1. ordered Cd0.75Zn0.25S [P-43m, no. 215]: PET-OMat-S (machine-learned potential) mean atomic volume 24.5 Å^3/atom
2. Zr2As2S [I4/mmm, no. 139]: GGA-PBEsol electronic density of states near the Fermi level (within about 0.2 eV) 0.237 states/eV per atom
3. InGaAl2N4 [C2/m], at 7.5 GPa: BEEF-vdW mean atomic volume 9.6 Å^3/atom
4. InRhO4 [P21/c, no. 14]: GGA-PBEsol theoretical bandgap 0.00 eV
5. BiGaTeO6 [P312]: GGA-PBEsol static relative permittivity 23.6
6. CuNb2S5O [P1], +3% uniaxial strain along [010]: r2SCAN-L electronic density of states near the Fermi level (within about 0.2 eV) 0.309 states/eV per atom
7. MnAgZnIn [P4mm]: HSE theoretical bandgap 0.00 eV
8. Ba2GaTaO6 [Fm-3m]: PET-MAD-S 1.6 (machine-learned potential) shear modulus (VRH average) 97.41 GPa, modulus of elasticity (Hill average) 244.1 GPa, single-crystal elastic constant C11 260.7 GPa, single-crystal elastic constant C12 116.5 GPa, single-crystal elastic constant C44 119.1 GPa, Poisson's ratio (Voigt–Reuss–Hill average) 0.253
9. LaYLuAlO6 [R3]: r2SCAN+D3(BJ) (remark: doubtful: it includes the strain energy of another functional's geometry) formation enthalpy -3.69 eV per atom
10. Cu2SiO3 [Cmc21], -0.8% biaxial strain in the (100) plane: CAM-B3LYP theoretical smallest direct gap 6.087 eV
11. AgLaBaO4 [I4mm, no. 107]: HSE (remark: without LO-TO splitting) ω_max(Γ) 679 cm^-1
12. PdAg [P4/nmm, no. 129], superlattice period 2 + 2: HSE12s theoretical bandgap 0.00 eV